Calculated properties

According to r2SCAN+rVV10, tetragonal copper indium sulfide (110) deposited on cubic gallium arsenide (110) has a valence offset (film less substrate) of -0.07 eV.